Task: estimate the r2SCAN+rVV10 result for polar orthorhombic (Pca21) HfO2 with Ti on 3.12% of the cation sites (stress-free, one quasi-random Hf31TiO64 cell, uniform polarization reversal with the polar and spacer layers swapping roles) (remark: this method missed its lab check; real films switch at far lower fields).
Answer: intrinsic coercive field from the maximum slope of the switching path, forward 15.6 MV/cm and homogeneous-switching coercive field from the path's steepest slope, backward 15.6 MV/cm

Q: What does DFT-LDA give for Al-doped polar orthorhombic ZrO2 (Pca2₁) with Al on 6.25% of cation sites and charge-compensating vacancies on 1.56% of O sites ((001) film at 0% biaxial strain, one quasi-random Zr30Al2O63 cell, uniform polarization reversal with oxygen crossing the cation planes, through Pbcm) (remark: the same calculation in r2SCAN+rVV10 missed its lab check; real films switch at far lower fields)?
A: The intrinsic coercive field from the maximum slope of the switching path, forward is 17.1 MV/cm and the homogeneous-switching coercive field from the path's steepest slope, backward is 13.7 MV/cm.

Q: What does r2SCAN meta-GGA give for Sc/Nb co-substituted Pca2₁ ZrO2 (Sc on 12.5% of cation sites, Nb on 12.5% of cation sites) (stress-free, one quasi-random Zr24Sc4Nb4O64 cell, uniform polarization reversal through the tetragonal structure) (remark: the same calculation in r2SCAN+rVV10 missed its lab check; real films switch at far lower fields)?
A: The intrinsic coercive field from the maximum slope of the switching path, forward is 8.0 MV/cm and the homogeneous-switching coercive field from the path's steepest slope, backward is 9.5 MV/cm.

Q: What does r2SCAN meta-GGA give for polar orthorhombic Hf0.5Zr0.5O2 (space group 29) with a cation-site Ge fraction of 6.25% ((111) film at +2% biaxial strain, one quasi-random Hf15Zr15Ge2O64 cell, uniform polarization reversal through the tetragonal structure) (remark: the same calculation in r2SCAN+rVV10 missed its lab check; the tetragonal structure is distorted; real films switch at far lower fields)?
A: The intrinsic coercive field from the maximum slope of the switching path, forward is 12.1 MV/cm and the homogeneous-switching coercive field from the path's steepest slope, backward is 5.5 MV/cm.

Q: What does r2SCAN+rVV10 give for polar orthorhombic (Pca21) HfO2 ((101) film at +2% biaxial strain, uniform polarization reversal with the polar and spacer layers swapping roles) (remark: this method missed its lab check; another path to the same state is lower; real films switch at far lower fields)?
A: The intrinsic coercive field from the maximum slope of the switching path, forward is 16.5 MV/cm and the homogeneous-switching coercive field from the path's steepest slope, backward is 16.5 MV/cm.

Q: What does DFT (PBEsol) give for polar o-phase HfO2 with Ce replacing 12.5% of the cations plane by plane, in adjacent cation planes normal to its a axis (stress-free, Hf28Ce4O64 cell, uniform polarization reversal through the tetragonal structure) (remark: the same calculation in r2SCAN+rVV10 missed its lab check; the tetragonal structure is no minimum here, so the path may pass by others; real films switch at far lower fields)?
A: The intrinsic coercive field from the maximum slope of the switching path, forward is 13.3 MV/cm and the homogeneous-switching coercive field from the path's steepest slope, backward is 13.4 MV/cm.

Task: estimate the r2SCAN+rVV10 result for polar orthorhombic HfO2 (space group 29) with a cation-site Ce fraction of 6.25% ((111) film at +1% biaxial strain, one quasi-random Hf30Ce2O64 cell, uniform polarization reversal with the polar and spacer layers swapping roles) (remark: this method missed its lab check; another path to the same state is lower; real films switch at far lower fields).
Answer: intrinsic coercive field from the maximum slope of the switching path, forward 14.9 MV/cm and homogeneous-switching coercive field from the path's steepest slope, backward 15.1 MV/cm

Q: What does r2SCAN+rVV10 give for wurtzite ZnO with Li on 8.33% of the cation sites and Ga on 8.33% of the cation sites (stress-free, one quasi-random Zn40Li4Ga4O48 cell, uniform polarization reversal through the layered hexagonal structure) (remark: this method missed its lab check; real films switch at far lower fields)?
A: The intrinsic coercive field from the maximum slope of the switching path, forward is 13.8 MV/cm and the homogeneous-switching coercive field from the path's steepest slope, backward is 12.8 MV/cm.

Q: What does r2SCAN meta-GGA give for polar orthorhombic HfO2 (space group 29) with a cation-site Zr fraction of 50% (stress-free, one quasi-random Hf16Zr16O64 cell, uniform polarization reversal with oxygen crossing the cation planes, through Pbcm) (remark: the same calculation in r2SCAN+rVV10 missed its lab check; real films switch at far lower fields)?
A: The intrinsic coercive field from the maximum slope of the switching path, forward is 16.5 MV/cm and the homogeneous-switching coercive field from the path's steepest slope, backward is 16.5 MV/cm.

Q: What does r2SCAN+rVV10 give for La-doped polar orthorhombic Hf0.5Zr0.5O2 (Pca2₁) with La on 6.25% of cation sites and charge-compensating vacancies on 1.56% of O sites ((111) film at +2% biaxial strain, one quasi-random Hf15Zr15La2O63 cell, uniform polarization reversal with oxygen crossing the cation planes, through Pbcm) (remark: this method missed its lab check; real films switch at far lower fields)?
A: The intrinsic coercive field from the maximum slope of the switching path, forward is 17.8 MV/cm and the homogeneous-switching coercive field from the path's steepest slope, backward is 16.1 MV/cm.

Task: estimate the r2SCAN+rVV10 result for polar orthorhombic Hf0.5Zr0.5O2 (space group 29) with a cation-site Si fraction of 3.12% (stress-free, one quasi-random Zr16Hf15SiO64 cell, uniform polarization reversal with the polar and spacer layers swapping roles) (remark: this method missed its lab check; another path to the same state is lower; real films switch at far lower fields).
Answer: intrinsic coercive field from the maximum slope of the switching path, forward 12.3 MV/cm and homogeneous-switching coercive field from the path's steepest slope, backward 14.2 MV/cm

Task: estimate the r2SCAN meta-GGA result for Al/Ta co-substituted Pca2₁ ZrO2 (Al on 6.25% of cation sites, Ta on 6.25% of cation sites) (stress-free, one quasi-random Zr28Al2Ta2O64 cell, uniform polarization reversal through the tetragonal structure) (remark: the same calculation in r2SCAN+rVV10 missed its lab check; real films switch at far lower fields).
Answer: intrinsic coercive field from the maximum slope of the switching path, forward 7.0 MV/cm and homogeneous-switching coercive field from the path's steepest slope, backward 7.5 MV/cm

Q: What does r2SCAN meta-GGA give for polar orthorhombic (space group No. 29) HfO2 co-substituted with La (3.12% of cation sites) and Al (3.12% of cation sites) plus compensating O-site vacancies (1.56% of O sites) (stress-free, one quasi-random Hf30LaAlO63 cell, uniform polarization reversal with oxygen crossing the cation planes, through Pbcm) (remark: the same calculation in r2SCAN+rVV10 missed its lab check; real films switch at far lower fields)?
A: The intrinsic coercive field from the maximum slope of the switching path, forward is 19.4 MV/cm and the homogeneous-switching coercive field from the path's steepest slope, backward is 16.8 MV/cm.

Q: What does DFT-LDA give for La/Ta co-substituted Pca2₁ Hf0.5Zr0.5O2 (La on 6.25% of cation sites, Ta on 6.25% of cation sites) (stress-free, one quasi-random Hf14Zr14La2Ta2O64 cell, uniform polarization reversal through the tetragonal structure) (remark: the same calculation in r2SCAN+rVV10 missed its lab check; real films switch at far lower fields)?
A: The intrinsic coercive field from the maximum slope of the switching path, forward is 10.5 MV/cm and the homogeneous-switching coercive field from the path's steepest slope, backward is 11.9 MV/cm.

Q: What does r2SCAN meta-GGA give for yttrium-doped wurtzite AlN (16.7% of cation sites) ((0001) film at +1% biaxial strain, one quasi-random Al40Y8N48 cell, uniform polarization reversal through the layered hexagonal structure) (remark: the same calculation in r2SCAN+rVV10 missed its lab check; real films switch at far lower fields)?
A: The intrinsic coercive field from the maximum slope of the switching path, forward is 29.5 MV/cm and the homogeneous-switching coercive field from the path's steepest slope, backward is 29.2 MV/cm.

Q: What does DFT (PBEsol) give for polar orthorhombic (Pca21) HfO2 with uncompensated vacancies on 6.25% of the O sites (stress-free, Hf32O60 cell, uniform polarization reversal through the tetragonal structure) (remark: the same calculation in r2SCAN+rVV10 missed its lab check; real films switch at far lower fields)?
A: The intrinsic coercive field from the maximum slope of the switching path, forward is 17.2 MV/cm and the homogeneous-switching coercive field from the path's steepest slope, backward is 17.2 MV/cm.

Q: What does DFT (PBEsol) give for polar orthorhombic ZrO2 (space group 29) with a cation-site Ti fraction of 6.25% ((111) film at -3% biaxial strain, one quasi-random Zr30Ti2O64 cell, uniform polarization reversal through the tetragonal structure) (remark: the same calculation in r2SCAN+rVV10 missed its lab check; real films switch at far lower fields)?
A: The intrinsic coercive field from the maximum slope of the switching path, forward is 6.9 MV/cm and the homogeneous-switching coercive field from the path's steepest slope, backward is 10.6 MV/cm.

Task: estimate the r2SCAN+rVV10 result for polar orthorhombic (Pca21) ZrO2 with Al on 12.5% of the cation sites and F on 6.25% of the anion sites (stress-free, one quasi-random Zr28Al4O60F4 cell, uniform polarization reversal through the tetragonal structure) (remark: this method missed its lab check; the polar phase is strongly distorted; a more distorted form of the stress-free polar phase is lower; real films switch at far lower fields).
Answer: intrinsic coercive field from the maximum slope of the switching path, forward 26.7 MV/cm and homogeneous-switching coercive field from the path's steepest slope, backward 7.7 MV/cm

Task: estimate the r2SCAN+rVV10 result for lanthanum-doped wurtzite Al0.83Sc0.17N (4.17% of cation sites) (stress-free, one quasi-random Al38Sc8La2N48 cell, uniform polarization reversal through the layered hexagonal structure) (remark: this method missed its lab check; real films switch at far lower fields).
Answer: intrinsic coercive field from the maximum slope of the switching path, forward 24.1 MV/cm and homogeneous-switching coercive field from the path's steepest slope, backward 24.4 MV/cm

Task: estimate the r2SCAN meta-GGA result for polar orthorhombic (space group No. 29) Hf0.5Zr0.5O2 co-substituted with Al (6.25% of cation sites) and Ga (6.25% of cation sites) plus compensating O-site vacancies (3.12% of O sites) (stress-free, one quasi-random Hf14Zr14Al2Ga2O62 cell, uniform polarization reversal with oxygen crossing the cation planes, through Pbcm) (remark: the same calculation in r2SCAN+rVV10 missed its lab check; the polar phase is strongly distorted; includes an atom's hop to another site; real films switch at far lower fields).
Answer: intrinsic coercive field from the maximum slope of the switching path, forward 24.8 MV/cm and homogeneous-switching coercive field from the path's steepest slope, backward 13.0 MV/cm

Q: What does r2SCAN+rVV10 give for polar orthorhombic (space group No. 29) HfO2 co-substituted with Y (6.25% of cation sites) and Sc (6.25% of cation sites) plus compensating O-site vacancies (3.12% of O sites) (stress-free, one quasi-random Hf28Y2Sc2O62 cell, uniform polarization reversal through the tetragonal structure) (remark: this method missed its lab check; real films switch at far lower fields)?
A: The intrinsic coercive field from the maximum slope of the switching path, forward is 10.2 MV/cm and the homogeneous-switching coercive field from the path's steepest slope, backward is 7.9 MV/cm.

Q: What does DFT-LDA give for gallium-doped wurtzite Al0.67Sc0.33N (50% of cation sites) (stress-free, one quasi-random Ga24Sc16Al8N48 cell, uniform polarization reversal through the layered hexagonal structure) (remark: the same calculation in r2SCAN+rVV10 missed its lab check; real films switch at far lower fields)?
A: The intrinsic coercive field from the maximum slope of the switching path, forward is 16.5 MV/cm and the homogeneous-switching coercive field from the path's steepest slope, backward is 16.5 MV/cm.

Q: What does DFT (PBEsol) give for polar orthorhombic (Pca21) HfO2 with Sr on 3.12% of the cation sites and compensating vacancies on 1.56% of the O sites ((111) film at -1% biaxial strain, one quasi-random Hf31SrO63 cell, uniform polarization reversal with oxygen crossing the cation planes, through Pbcm) (remark: the same calculation in r2SCAN+rVV10 missed its lab check; real films switch at far lower fields)?
A: The intrinsic coercive field from the maximum slope of the switching path, forward is 19.4 MV/cm and the homogeneous-switching coercive field from the path's steepest slope, backward is 20.4 MV/cm.

Q: What does DFT-LDA give for O-deficient orthorhombic Pca2_1 Hf0.5Zr0.5O2 with uncompensated vacancies on 3.12% of the O sites (stress-free, one quasi-random Hf16Zr16O62 cell, uniform polarization reversal through the tetragonal structure) (remark: the same calculation in r2SCAN+rVV10 missed its lab check; real films switch at far lower fields)?
A: The intrinsic coercive field from the maximum slope of the switching path, forward is 15.2 MV/cm and the homogeneous-switching coercive field from the path's steepest slope, backward is 15.2 MV/cm.

Task: estimate the DFT (PBEsol) result for Y-doped polar orthorhombic Hf0.5Zr0.5O2 (Pca2₁) with Y on 6.25% of cation sites and charge-compensating vacancies on 1.56% of O sites ((111) film at +3% biaxial strain, one quasi-random Hf15Zr15Y2O63 cell, uniform polarization reversal with oxygen crossing the cation planes, through Pbcm) (remark: the same calculation in r2SCAN+rVV10 missed its lab check; real films switch at far lower fields).
Answer: intrinsic coercive field from the maximum slope of the switching path, forward 19.0 MV/cm and homogeneous-switching coercive field from the path's steepest slope, backward 17.6 MV/cm

Task: estimate the DFT (PBEsol) result for wurtzite AlN with Mg on 8.33% of the cation sites and Hf on 8.33% of the cation sites (stress-free, one quasi-random Al40Mg4Hf4N48 cell, uniform polarization reversal through the layered hexagonal structure) (remark: the same calculation in r2SCAN+rVV10 missed its lab check; real films switch at far lower fields).
Answer: intrinsic coercive field from the maximum slope of the switching path, forward 18.1 MV/cm and homogeneous-switching coercive field from the path's steepest slope, backward 17.0 MV/cm

Task: estimate the r2SCAN+rVV10 result for Sr-doped polar orthorhombic Hf0.5Zr0.5O2 (Pca2₁) with Sr on 3.12% of cation sites and charge-compensating vacancies on 1.56% of O sites (stress-free, one quasi-random Zr16Hf15SrO63 cell, uniform polarization reversal with the polar and spacer layers swapping roles) (remark: this method missed its lab check; real films switch at far lower fields).
Answer: intrinsic coercive field from the maximum slope of the switching path, forward 11.0 MV/cm and homogeneous-switching coercive field from the path's steepest slope, backward 10.3 MV/cm

Task: estimate the r2SCAN meta-GGA result for Zn and Ti co-doped wurtzite AlN (8.33% and 8.33% of cation sites, respectively) (stress-free, one quasi-random Al40Zn4Ti4N48 cell, uniform polarization reversal through the layered hexagonal structure) (remark: the same calculation in r2SCAN+rVV10 missed its lab check; real films switch at far lower fields).
Answer: intrinsic coercive field from the maximum slope of the switching path, forward 25.3 MV/cm and homogeneous-switching coercive field from the path's steepest slope, backward 24.4 MV/cm

Task: estimate the r2SCAN+rVV10 result for wurtzite AlN ((0001) film at +3% biaxial strain, uniform polarization reversal through the layered hexagonal structure) (remark: this method missed its lab check; real films switch at far lower fields).
Answer: intrinsic coercive field from the maximum slope of the switching path, forward 25.0 MV/cm and homogeneous-switching coercive field from the path's steepest slope, backward 24.9 MV/cm

Task: estimate the r2SCAN+rVV10 result for Ni-doped polar orthorhombic ZrO2 (Pca2₁) with Ni on 3.12% of cation sites and charge-compensating vacancies on 1.56% of O sites (stress-free, one quasi-random Zr31NiO63 cell, uniform polarization reversal with the polar and spacer layers swapping roles) (remark: this method missed its lab check; real films switch at far lower fields).
Answer: intrinsic coercive field from the maximum slope of the switching path, forward 9.7 MV/cm and homogeneous-switching coercive field from the path's steepest slope, backward 7.3 MV/cm

Task: estimate the DFT-LDA result for wurtzite Al0.67Sc0.33N with Zn on 4.17% of the cation sites and Ti on 4.17% of the cation sites (stress-free, one quasi-random Al28Sc16Ti2Zn2N48 cell, uniform polarization reversal through the layered hexagonal structure) (remark: the same calculation in r2SCAN+rVV10 missed its lab check; probably an upper bound; real films switch at far lower fields).
Answer: intrinsic coercive field from the maximum slope of the switching path, forward 5.4 MV/cm and homogeneous-switching coercive field from the path's steepest slope, backward 4.4 MV/cm

Q: What does r2SCAN+rVV10 give for erbium-doped wurtzite GaN (33.3% of cation sites) (stress-free, one quasi-random Ga32Er16N48 cell, uniform polarization reversal through the layered hexagonal structure) (remark: this method missed its lab check; real films switch at far lower fields)?
A: The intrinsic coercive field from the maximum slope of the switching path, forward is 22.9 MV/cm and the homogeneous-switching coercive field from the path's steepest slope, backward is 23.0 MV/cm.